DFT results

AlN [No. 186], ordered alloy with C substituting for 1 of 8 Al atoms, wurtzite-type, uncharged Al7CN8 cell in space group P3m1, [0001] tensile loading with all other stresses relaxed to zero | r2SCAN (remark: run without spin, though a magnetic state lies lower at the highest stress) | volume change (at 1% tensile strain) 0.6 % | volume change (at 2.5% tensile strain) 1.5 % | volume change (at 5% tensile strain) 3.2 % | volume change (at 6.2% tensile strain) 4.1 % | volume change (at 7.5% tensile strain) 5.0 % | volume change (at 8.1% tensile strain) 5.5 %